DFT results

DFT (r2SCAN) run on K2Cd2O3 in P21/c, (10-2) surface finished: surface energy per unit area = 0.48 J m-2
hybrid DFT (HSE06) run on Cu2CdGeTe2S2 in Fmm2 finished: calculated lowest direct bandgap = 0.80 eV
DFT (r2SCAN) run on Mo3Al2Si4 in C2, monoclinic finished: theoretical density = 6.04 g/cm3, energy relative to the most stable decomposition products = 2 meV per atom, atomisation energy per atom = 5.19 eV atom⁻¹, DOS at E_F = 0.49 per eV per atom
r2SCAN+rVV10 run on Sc5Te3 in P63/mcm, hexagonal finished: largest atomic magnetic moment = 0.20 μB, saturation magnetic polarisation J_s = 0.00 T, absolute value of the spin polarization at E_F = 0.00 %, energetic preference for ferromagnetism over the lowest-lying alternative ordering = -6 meV per magnetic atom